First-principles data

formula	symmetry	case	functional	remark	result	experimental value
CaCo7Si3	P4/nmm	-	DFT-r2SCAN	-	⟨γ⟩_Wulff 0.89 J/m^2; Wulff area ratio A_{hkl}/A_total for the dominant form 68 %; flatness of the Wulff polyhedron 3.96; elongation of the Wulff shape 1; Wulff shape sphericity Ψ 0.66; formation energy of a 5 nm nanoparticle -0.184 eV/atom	-
Ni3Ba3Li4K8As6S6	No. 51	-	DFT-r2SCAN	-	net spin moment 0.00 μB per atom	-
MDH	No. 227	-	DFT-r2SCAN	-	crystallographic density D_x 2.12 g cm⁻³; energy above the lowest-energy combination of other phases 38 meV atom⁻¹; E_coh 4.25 eV/atom	Mg(OH)2 (P-3m1): cohesive energy = 2005.9 kJ/mol, or 4.1579 eV per atom (298 K); Mg(OH)2 (brucite, P-3m1): density = 2.36 g/cm³
Ca2PbSnSi2O10	P21/c	-	DFT-HSE06	-	calculated band gap 4.14 eV	-
TiSi2O6	No. 96	-	DFT-HSE06	-	calculated E_g (direct) 6.24 eV	-
TiGeSb	P4/nmm	(001) surface, slab: large	RPBE	-	DFT-RPBE adsorption energy E_ads of F -0.16 eV	-
Al4NiBeO8	No. 166	(01-15) surface plane	r2SCAN+U	may be polar	γ_surf 1.72 J/m^2	-
zinc hydroxide fluoride	No. 62	-	r2SCAN+rVV10	-	crystallographic density D_x 4.59 g cm⁻³; energy above the lowest-energy combination of other phases 28 meV atom⁻¹; E_coh 3.76 eV/atom	-
Al2Ac	No. 227	-	DFT-r2SCAN	-	crystallographic density D_x 6.39 g cm⁻³; energy above the lowest-energy combination of other phases 70 meV atom⁻¹; E_coh 3.97 eV/atom; N(E_F) 0.54 per eV per atom	-
BiY3O7	No. 63	-	DFT-HSE06	-	calculated E_g (direct) 3.12 eV	-
Pb2ZrTiO6	P4mm	-	DFT-r2SCAN	-	formation energy from the elements -2.62 eV/atom	-
Fr2Mo2O7	P-1	-	DFT-r2SCAN	-	cell volume per atom 23.0 Å³/atom	-